First-principles data

compound, symmetry, case, theory, result
CuSbAs₂, Pmn2₁, -, r2SCAN, shear modulus μ 32 GPa; Young's modulus of elasticity 83 GPa
rocksalt lanthanum monoarsenide, -, -, r²SCAN with spin-orbit coupling, energy gap at the r²SCAN level with spin–orbit interaction 0.00 eV
HfV2O6, C2/m, -, "harmonic phonons (r²SCAN+U, with PBEsol+U's Born charges)", lowest optical phonon frequency at Γ from r2SCAN+U (negative if imaginary) 97 1/cm; average phonon frequency (r2SCAN+U) 393 1/cm; zero-point energy (r2SCAN+U) 73.1 meV atom⁻¹; phonon ω_max (r2SCAN+U) 1043 1/cm; ⟨F⟩_O (r2SCAN+U) 236 N/m; oxygen phonon band centre calculated with r2SCAN+U 440 1/cm
Co₃Mn₂Si, Cmmm, -, r²SCAN+DMFT at 600 K with a fixed double counting, daylight transmittance of a 10 nm film of the metal from dynamical mean-field theory 19 %; paramagnetic gap from the DMFT optics calculation 0.0 eV; ∫σ_DMFT(ω)dω/∫σ_band(ω)dω for ħω below 0.5 eV 40 %; DMFT-calculated linear absorption coefficient for 5000 nm light 20.8 per μm; R(5000 nm) from DMFT 79 %; flat-surface solar absorptivity calculated by DMFT 38.9 %
TmAgTe2, P-421m, -, r2SCAN, maximum directional lattice thermal conductivity at room temperature from the Boltzmann transport equation with r2SCAN 1.12 W/m-K
cubic spinel In₅CuS₈, -, -, HSE06, average volume per atom 22.1 A^3/atom
BeGeN₂, Pna2₁, -, r2SCAN, magnetization M 0.00 μB/atom
tetragonal strontium magnesium tungstate, -, "gap: G0W0, wavelength: 532, height: 106", "MPB, on r²SCAN with the gap of G0W0@r²SCAN", minimum center-to-center spacing of two waveguides at a wavelength of 532 nm 949 nm
(010)-oriented olivine-type magnesium thioaluminate surface, -, -, r²SCAN+rVV10, E_surf 0.86 J m-2
HfSi₂O₆, C2/c, -, "r²SCAN, from the elastic constants", polycrystalline P-wave velocity V_P 6.25 km/s; shear-wave speed in the polycrystal 3.58 km/s; elastic Debye temperature 504 K
Pm2AgHg, Fm-3m, -, r²SCAN+rVV10, average volume per atom 25.9 A^3/atom
NaAs, P212121, -, r²SCAN+rVV10, shear modulus μ 11 GPa; Young's modulus of elasticity 29 GPa
SnAg₂SrSe₄, I222, -, r²SCAN+rVV10, crystal density 5.79 g/cc; energy above the convex hull of competing phases 10 meV atom⁻¹; cohesive energy 3.62 eV atom⁻¹
Cd₃Zr₂, I4/mmm, -, r2SCAN, crystal density 8.07 g/cc; energy above the convex hull of competing phases 2 meV atom⁻¹; cohesive energy 3.06 eV atom⁻¹; total density of states (TDOS) at E_F 0.53 per eV per atom
(121)-oriented Ba₃Ge₂B₆O₁₆ surface, P1̄, -, r2SCAN, E_surf 0.74 J m-2
Cd₂MgO₃, P3̄m1, "temperature: 300, bands: hse06, carriers: holes, doping: 19", perturbation theory (r²SCAN), high-frequency dielectric constant used as input to AMSET 4.7